Simulation summary

MACE-MPA-0+D3(BJ) (machine-learned potential) run on trigonal Se (P3121), +2% biaxial strain in the (0001) plane finished: energy relative to the unstrained structure = 1.729 meV per atom, half-trace of the in-plane stress tensor (compression negative) = 0.475 GPa
mBJ run on Hg3S2Se (R3) finished: electron effective mass = 0.06 m₀
PBE run on NbMoTe4, freestanding sheet finished: DOS within ~0.2 eV of EF = 0.721 states/eV per atom
HSE03 run on SnPbSTe (R3m) finished: calculated energy gap = 0.59 eV
GW (G₀W₀@PBE) run on WMoTe4 (P-6m2), at p = 2 GPa finished: calculated Eg (direct) = 1.269 eV
PBEsol run on Ge7Sn3 (Imm2) finished: calculated density = 5.474 g cm⁻³, mean nearest-neighbour (NN) spacing = 2.510 Å, a = 4.199 Å, lattice constant b = 21.00 Å, unit-cell parameter c = 5.950 Å, average Sn-site bond length (4 nearest neighbors) = 2.634 Å
MS2 run on GaGe (P63mc), on the lattice of SnGe finished: calculated energy gap = 0.00 eV
PBEsol run on Li2TaNbO6 (I4mm), under biaxial strain of +1.5% in the (001) plane finished: average volume per atom = 12.5 Å³/atom